When LuTaN2 (No. 194) is calculated with r2SCAN, the net spin moment is 0.00 Bohr magnetons per atom.

We ran r2SCAN on GdICl2 (P21/m) and found that its calculated E_g is 2.24 eV.

We ran r2SCAN on RbNb3O6(TeO3)2 (No. 57) and found that its calculated E_g is 2.95 eV.

We ran r2SCAN on CdTiNb2O8 (No. 3) and found that its net spin moment is 0.00 Bohr magnetons per atom.